Ba3S6Sr (Imm2, No. 44) was studied in DFT-r2SCAN (remark: doubtful: the cell and its end members may not have kept one structure), where its energy of mixing from Ba2S3 and Sr2S3 in the I41md structure equals 4.276 meV/atom. BaSr3S6 (Imm2) was studied in DFT-r2SCAN, where its energy of mixing from Ba2S3 and Sr2S3 in the I41md structure equals 15.14 meV/atom.